Sr2MnZnO2Se2 (Cm) by r²SCAN+rVV10 -> largest spin moment on one atom 3.900 μB
lutetium dysprosium oxide (LuDyO4) (Cm) by TM -> largest spin moment on one atom 4.788 μB
BaSr2FeO5 (Immm) by WC (remark: doubtful: the k-mesh, or the interpolation on it, may be too coarse) -> largest spin moment on one atom 2.330 μB
NiCN2 (R-3m), -4.5% biaxial strain in the (0001) plane by PBEsol+SOC -> largest spin moment on one atom 1.159 μB, largest orbital moment on one atom, in size 0.110 μB